(101) surface of α-cristobalite SiO₂ with 4.9 Q³ silanols/nm², band of the antisymmetric deformation of CH3 bonded to O (6 modes per cell) at the reacting site before the step O-Hf(OMe)3* + H2O → O-Hf(OH)(OMe)2* + MeOH (earlier: Hf(OMe)4 monomer binds at O-H and loses OMe as MeOH), 1.6 nm² supercell; rev-vdW-DF2 (remark: not checked against measurements); infrared intensity (per cell, field normal to the surface) 9.0 km/mol